crystal & system & theory & remark & gallium-69 contact hyperfine constant [MHz] & anisotropic part (A∥ − a_iso)/2 of the ⁶⁹Ga hyperfine interaction [MHz] \\
\hline
monoclinic gallium(III) oxide & Al-Mg pair (Al_Ga–Mg_Ga), charge 0, spin 1/2, on the Ga site with 6 O at a mean 2.00 Å and the Ga site with 6 O at a mean 2.00 Å, about C1 symmetry, nucleus: Ga with 4 O at 1.81 to 1.93 Å, 1.93 Å from the atom with the most spin & HSE06 & the isotropic part lacks core polarization & -72.9 & 2.10 \\